Computed values

rhombohedral Cd6 Mg1 Se3 Te4 (R3m), neutral Te vacancy (site 2 of 4), relative to the pure elements, supercell of 42 atoms | BEEF-vdW (remark: doubtful: it includes the strain energy of another functional's geometry) | E$_f$: 1.87 eV
rhombohedral Ga5 In1 P6 (R3), neutral In-on-Ga antisite (site 1 of 3), relative to the pure elements, supercell of 24 atoms | PET-OMAD-S (machine-learned potential) | E$_f$: 0.46 eV
rhombohedral Co3 Sn4 (R$\bar{3}$m), neutral Sn vacancy (6-fold site), 28-atom cell, Sn-rich growth conditions | DFT (r2SCAN) | E$_f$: 2.02 eV
triclinic Cs3 Mn1 O3 (P1), neutral O vacancy (site 3 of 3), relative to the pure elements, supercell of 28 atoms | hybrid DFT (HSE06) | E$_f$: 3.93 eV
tetragonal Ca1 La1 Rh2 (P4/mmm), neutral Ca vacancy, relative to the pure elements, supercell of 32 atoms | hybrid DFT (HSE06) (remark: doubtful: it includes the strain energy of another functional's geometry) | E$_f$: 2.54 eV
rhombohedral Al1 As4 Ga4 Sb1 (R3m), neutral Ga vacancy (site 1 of 4), relative to the pure elements, supercell of 30 atoms | DFT (r2SCAN) | E$_f$: 3.20 eV
rhombohedral Bi2 Sr3 (R$\bar{3}$c), neutral interstitial H, 30-atom cell, Bi-rich growth conditions | DFT (r2SCAN) | E$_f$: 0.80 eV
MgPb2SSe2 (P3m1), neutral Mg vacancy, 24-atom cell, from the pure elements | AM05 (remark: doubtful: it includes the strain energy of another functional's geometry) | E$_f$: 3.35 eV